DFT results

compound; symmetry; method; enthalpy of mixing ΔH_mix from the P-1 end members KRb2Pb2Cl8 and KRb2Sn2Cl8 [meV/atom]
KRb2SnPbCl8; P-1; r²SCAN; -37.28